Simulation summary

formula; case; functional; remark; quadrupole coupling eQVzz/h of ⁹⁹Tc [MHz]
rutile tin(IV) oxide; point defect Tc_{Sn}, charge +2, spin 1/2, about D2h symmetry, nucleus: Tc with 6 O at 1.89 to 1.93 Å, part of the defect and with the most spin; PBEsol on HSE06 geometries; not checked against measurements; -22.4
beta-trisilicon tetranitride; point defect Tc_{Si}, charge 0, spin 1/2, about Cs symmetry, nucleus: Tc with 4 N at 1.87 to 2.02 Å, part of the defect and with the most spin; r²SCAN on HSE06 geometries; not checked against measurements; 33.4